Simulation summary

amorphous SiO₂ with an areal OH density of 4.1 groups/nm², reaction O-H* + O-AlBr2* → (O)2AlBr* + HBr (later ligand exchange; following O-H* + AlBr3 → O-AlBr2* + HBr; the grafted Al is bonded to one O and one OH of the surface), periodic surface cell, 1.45 nm² / transition-state theory on RPBE//r²SCAN+rVV10 (remark: r2SCAN+rVV10 missed its lab check on barriers; one patch of a glass that a learned potential made; the products lie above the transition state) / log10(k/s⁻¹) at 100 °C: -2.2 / log10(k/s⁻¹) at 200 °C: 1.2 / log10(k/s⁻¹) at 300 °C: 3.3 / log10(k/s⁻¹) at 400 °C: 4.9